Calculated properties

Q: What does PBE give for the (11-20) surface of CdSnP2 (space group R3m) (6.3 Å film)?
A: The surface energy γ is 0.51 J m⁻².

Q: What does PBEsol give for ordered Cd0.5Hg0.5S(11-20) surface (space group R3m, No. 160) (4.1 Å thick film)?
A: The surface energy γ is 0.27 J m⁻².

Task: estimate the bond-order (force field) result for the (10-10) surface of wurtzite GaAs (space group P63mc) (17.5 Å film).
Answer: surface energy γ 0.94 J m⁻²
Experiment gives GaAs (F-43m) a surface energy of 0.87 J/m² ((110) face, fracture energy, fracture experiments).

Q: What does LDA give for MnFe(110) surface (space group Pm-3m, No. 221) (5.9 Å thick film) (remark: doubtful: it includes the strain energy of another functional's geometry)?
A: The surface energy γ is 3.35 J m⁻².

Task: estimate the PBE result for Hf3TiCN3(110) surface (space group P4mm, No. 99) (11.3 Å thick film).
Answer: surface energy γ 1.44 J m⁻²

Task: estimate the r2SCAN result for titanium(II) oxide(10-10) surface (space group P-62m, No. 189) (15.6 Å thick film) (remark: doubtful: it includes the strain energy of another functional's geometry).
Answer: surface energy γ 2.22 J m⁻²

Task: estimate the LDA result for CsCrS2(11-20) surface (space group R-3m, No. 166) (7.3 Å thick film) (remark: doubtful: it includes the strain energy of another functional's geometry).
Answer: surface energy γ 0.55 J m⁻²

Q: What does r2SCAN give for B1 zirconium(IV) carbide(001) surface (7.0 Å thick film)?
A: The surface energy γ is 1.74 J m⁻².
As measured, ZrC (Fm-3m) has a mean surface energy of 0.9 J/m².

Q: What does PET-OMAD-S (machine-learned potential) give for the (001) surface of Ti2NbN3 (space group I4/mmm) (12.8 Å film)?
A: The surface energy γ is 1.32 J m⁻².

Q: What does PET-MAD-S 1.6 (machine-learned potential) give for MgPbSeTe(11-20) surface (space group R3m, No. 160) (8.5 Å thick film)?
A: The surface energy γ is 0.30 J m⁻².

Task: estimate the PET-OMat-S (machine-learned potential) result for zinc-blende ZnSe(110) surface (12.2 Å thick film).
Answer: surface energy γ 0.31 J m⁻²
In experiments on the (110) surface of ZnSe (F-43m), the surface energy is 0.6 J/m² ((110) face, fracture energy, fracture experiments).

Q: What does r²SCAN+D4 give for In3Ga2P2As3(11-20) surface (space group R3m, No. 160) (8.2 Å thick film) (remark: doubtful: it includes the strain energy of another functional's geometry)?
A: The surface energy γ is 0.70 J m⁻².